Simulation summary

bilayer α-In2Se3 with AbBcA BaCcB stacking (tetrahedral sides facing away from each other), biaxial strain ε = +2%, site order: bottom to top, uppercase = anion
functional: optB86b-vdW
remark: not checked against measurements; sensitive to the choice of valence shells
distance from the top atomic plane of the lower layer to the bottom atomic plane of the upper layer: 2.876 Å

MoSSe/MoSSe bilayer (AbA BcB, bottom layer S-Mo-Se, top layer Se-Mo-S, both read upward), atomic planes listed from the bottom, A/B/C for anions and a/b/c for cations
functional: r2SCAN+rVV10
remark: not checked against measurements
distance from the top atomic plane of the lower layer to the bottom atomic plane of the upper layer: 3.312 Å
electrostatic potential of the top vacuum region relative to the bottom one: -36.0 mV
in-plane rigid-layer mode frequency: 17.2 cm⁻¹
interlayer breathing frequency ωLB in the rigid-layer model: 30.8 cm⁻¹
K-point splitting of the top two valence bands: 41 meV
electrostatic potential offset Δφ of the upper layer relative to the lower (averaged over atomic positions): -34.0 mV

AbbA BccB-stacked parallel InSe bilayer, compressed along the stacking direction at 8 GPa, stacking written bottom first, anions in caps
functional: optB86b-vdW
remark: not checked against measurements; sensitive to the choice of valence shells
distance from the top atomic plane of the lower layer to the bottom atomic plane of the upper layer: 2.352 Å